[transition-state theory on rev-vdW-DF2//r2SCAN+rVV10] amorphous SiO₂ film surface with an areal OH density of 4.1/nm², reaction O-H* + TiBr4 → O-TiBr3* + HBr, 1.45 nm² supercell, gas pressure 10 Pa (remark: this method missed its lab check on sticking probabilities; a higher saddle may lie on the way; a lower path may exist; one patch of a glass that a learned potential made; the adsorbed and transition states count from slightly different forms of the surface; the slab has a lower form): log10 of the net rate per site in s⁻¹, ignoring competing reactions (150 °C) = 0.4, log10 of the net rate per site in s⁻¹, ignoring competing reactions (250 °C) = 0.1, log10 of the net rate per site in s⁻¹, ignoring competing reactions (350 °C) = -0.1, log10 of the net rate per site in s⁻¹, ignoring competing reactions (450 °C) = -0.2
[transition-state theory on r2SCAN+rVV10] clean TiN(100) surface, reaction [C2H6N]* + Ru(chd)(CO)3 → [C2H6N]Ru(chd)(CO)2* + CO (Ru(chd)(CO)3 = tricarbonyl(1,3-cyclohexadiene)ruthenium) at a full inhibitor layer of bis(dimethylamino)dimethylsilane (bound by SiMe2(NMe2)2 → SiC4H12N* + C2H6N*; 1.1 per nm²), 1.78 nm² supercell, gas pressure 10 Pa (remark: not checked against measurements; a spectator ligand has slipped on or left its metal; from a constrained structure, not a true saddle; its electronic state is in doubt; the true top may be higher; with estimated vibrations): log10 of the net rate per site in s⁻¹, ignoring competing reactions (150 °C) = -20.0, log10 of the net rate per site in s⁻¹, ignoring competing reactions (250 °C) = -16.8, log10 of the net rate per site in s⁻¹, ignoring competing reactions (350 °C) = -14.5
[transition-state theory on rev-vdW-DF2//r2SCAN+rVV10] amorphous Al₂O₃ film surface with an areal OH density of 7.2/nm², reaction O-[C4H12NSi]* + WCl5 → O-WCl4* + [C4H12NSi]Cl at a full inhibitor layer of bis(dimethylamino)dimethylsilane (bound by SiMe2(NMe2)2 + H* → SiC4H12N* + C2H7N; 1.8 per nm²), less one molecule per cell,, 1.11 nm² supercell, gas pressure 10 Pa (remark: not checked against measurements; an unconfirmed saddle; one patch of a glass that a learned potential made; other bonds change too; the slab has a lower form; with estimated vibrations): log10 of the net rate per site in s⁻¹, ignoring competing reactions (250 °C) = 4.0, log10 of the net rate per site in s⁻¹, ignoring competing reactions (400 °C) = 3.6, log10 of the net rate per site in s⁻¹, ignoring competing reactions (550 °C) = 2.9
[transition-state theory on rev-vdW-DF2//r2SCAN+rVV10] bare W(110), reaction HfCp(NMe2)3 → Hf(C5H5)(NMe2)2* + NMe2* (HfCp(NMe2)3 = (cyclopentadienyl)tris(dimethylamido)hafnium) at a full inhibitor layer of butylphosphonic acid (bound by BuPO3H2 → PC4H10O3* + ½ H2; 5.4 per nm²), 1.48 nm² cell, gas at 10 Pa (remark: not checked against measurements; a surface atom is drawn up, over an unknown barrier; from a constrained structure, not a true saddle; the final products' energy is unknown; with estimated vibrations): log10 of the net rate per site in s⁻¹, ignoring competing reactions (150 °C) = -117.8, log10 of the net rate per site in s⁻¹, ignoring competing reactions (250 °C) = -96.6, log10 of the net rate per site in s⁻¹, ignoring competing reactions (350 °C) = -82.2
[transition-state theory on HSE06-D3(BJ)//r2SCAN+rVV10] amorphous HfO₂ film surface with an areal OH density of 6.7/nm², reaction Ru(tmm)(CO)3 → Ru(tmm)(CO)2* + CO (Ru(tmm)(CO)3 = tricarbonyl(trimethylenemethane)ruthenium) at a full inhibitor layer of trimethoxy(propyl)silane (bound by Si(nPr)(OMe)3 + H* → SiC5H13O2* + CH4O; 2.5 per nm²), less one molecule per cell,, 1.19 nm² supercell, gas pressure 10 Pa (remark: not checked against measurements; one patch of a glass that a learned potential made; with estimated vibrations): log10 of the net rate per site in s⁻¹, ignoring competing reactions (150 °C) = -16.5, log10 of the net rate per site in s⁻¹, ignoring competing reactions (250 °C) = -13.4, log10 of the net rate per site in s⁻¹, ignoring competing reactions (350 °C) = -11.3
[transition-state theory on optB88-vdW//r2SCAN+rVV10] amorphous Si₃N₄ surface with 4.3 NH₂ nm⁻² and 4.3 NH nm⁻², reaction N-[C3H7Cl2Si]* + Hf(NMe2)4 → N-Hf(NMe2)3* + [C3H7Cl2Si]NMe2 (Hf(NMe2)4 = tetrakis(dimethylamido)hafnium) at a full inhibitor layer of trichloro(propyl)silane (bound by Si(nPr)Cl3 + H* → SiC3H7Cl2* + HCl; 2.6 per nm²), less one molecule per cell,, 1.16 nm² supercell, gas pressure 10 Pa (remark: not checked against measurements; a higher saddle may lie on the way; from a constrained structure, not a true saddle; its edge-sharing tetrahedra may be unusually reactive; one patch of a glass that a learned potential made; the separated products may be too high; the slab has a lower form; with estimated vibrations): log10 of the net rate per site in s⁻¹, ignoring competing reactions (150 °C) = -32.5, log10 of the net rate per site in s⁻¹, ignoring competing reactions (250 °C) = -27.6, log10 of the net rate per site in s⁻¹, ignoring competing reactions (350 °C) = -24.2
[transition-state theory on r2SCAN+rVV10] pristine Ru(0001), reaction CoCp(CO)2 → Co(C5H5)(CO)* + CO* (CoCp(CO)2 = dicarbonyl(cyclopentadienyl)cobalt) at a full inhibitor layer of aniline (bound by aniline → C6H6N* + ½ H2; 1.9 per nm²), 1.57 nm² supercell, gas pressure 10 Pa (remark: not checked against measurements; the product can fall back, so it assumes a further step that takes 1 s; with estimated vibrations): log10 of the net rate per site in s⁻¹, ignoring competing reactions (150 °C) = 4.2, log10 of the net rate per site in s⁻¹, ignoring competing reactions (250 °C) = 3.8, log10 of the net rate per site in s⁻¹, ignoring competing reactions (350 °C) = 3.3
[transition-state theory on r2SCAN+rVV10] pristine Mo(110), reaction Hf(NMe2)4 → C8H23HfN4* + H* (by C-H scission; Hf(NMe2)4 = tetrakis(dimethylamido)hafnium) at a full inhibitor layer of bis(dimethylamino)dimethylsilane (bound by SiMe2(NMe2)2 → SiC6H17N2* + ½ H2; 2.0 per nm²), 1.54 nm² supercell, gas pressure 10 Pa (remark: not checked against measurements; a product has no bond to the surface, and might desorb; an unconfirmed saddle; assumes that the H is carried off; the inhibitors move aside, over an unknown barrier; with estimated vibrations): log10 of the net rate per site in s⁻¹, ignoring competing reactions (150 °C) = -16.5, log10 of the net rate per site in s⁻¹, ignoring competing reactions (250 °C) = -14.5, log10 of the net rate per site in s⁻¹, ignoring competing reactions (350 °C) = -13.2
[transition-state theory on r2SCAN+rVV10] amorphous Ta2O5 with 4.7 OH per nm², reaction Ru(tmm)(CO)3 → Ru(tmm)(CO)2* + CO (Ru(tmm)(CO)3 = tricarbonyl(trimethylenemethane)ruthenium) at a full inhibitor layer of trimethoxy(propyl)silane (bound by Si(nPr)(OMe)3 + H* → SiC5H13O2* + CH4O; 1.6 per nm²), less one molecule per cell,, 1.27 nm² cell, gas at 10 Pa (remark: not checked against measurements; an unconfirmed saddle; one patch of a glass that a learned potential made; the slab has a lower form; with estimated vibrations): log10 of the net rate per site in s⁻¹, ignoring competing reactions (150 °C) = -12.5, log10 of the net rate per site in s⁻¹, ignoring competing reactions (250 °C) = -10.3, log10 of the net rate per site in s⁻¹, ignoring competing reactions (350 °C) = -8.7